The reaction SiH2Cl2(g) → SiH2Cl* + Cl* (dissociative adsorption; SiH2Cl goes to the Ge atom and Cl to the Si atom) at the two atoms of one dimer (bare Si and bare Ge) on 2×1-reconstructed Si(001), otherwise H-terminated (2.36 nm² simulation cell) was studied in r2SCAN+rVV10 (remark: not checked against measurements), where its adsorption energy of the reactant before it reacts (negative values mean binding) equals -0.43 eV and its reaction energy relative to the separated reactants equals -2.10 eV.
Within ωB97M-V//r2SCAN+rVV10 with a CCSD(T) cluster correction, the reaction O-SiH2I* + NH3 → O-SiH2(NH2)* + HI (co-reactant's ligand exchange; following O-H* + SiH2I2 → O-SiH2I* + HI; the grafted Si is bonded to one O of the surface) on α-cristobalite SiO₂(101) with 4.9 Q3 silanols (single Si-OH) per nm² (1.63 nm² simulation cell) (remark: not checked against measurements) is found to have an adsorption energy of the reactant before it reacts (negative values mean binding) of -0.64 eV, a reaction energy from separated reactants to separated products of 0.01 eV, an E(adsorbed products) − E(separated reactants), before desorption of -0.23 eV and an energy cost of desorbing the gaseous product from the surface of 0.24 eV.
Within rev-vdW-DF2//r2SCAN+rVV10, the reaction Si-H* + MoOCl4 → Si-MoOCl3* + HCl (ligand exchange on a hydrogen-ended surface) on Si(100)-(2×1), with one H on each dimer atom (1.18 nm² cell) (remark: not checked against measurements; a more strongly bound state lies off this path) is found to have an adsorption energy of the reactant before it reacts (negative values mean binding) of -0.74 eV.
The ligand transfer O* + CF4 → O-CF3* + F*, which hands F to a top Zn atom (originally bonded to 3 O) on ZnO(101̄0) (wurtzite, P6_3mc, bare surface) (in-plane supercell area: 1.34 nm2) was studied in r2SCAN+rVV10 (remark: not checked against measurements), where its ΔE_ads before reaction (negative if bound) equals -0.34 eV and its reaction energy from the separated reactants to the product equals -1.70 eV.
Within HSE06-D3(BJ)//r2SCAN+rVV10, the reaction SiCl2(g) + H* → SiHCl2* (insertion in a surface bond) at a surface Si atom at a step's edge on H-covered 4H-SiC(0001̄) surface with steps one bilayer high (2.62 nm² simulation cell) (remark: not checked against measurements) is found to have an adsorption energy of the reactant before it reacts (negative values mean binding) of -0.96 eV and a reaction energy relative to the separated reactants of -1.90 eV.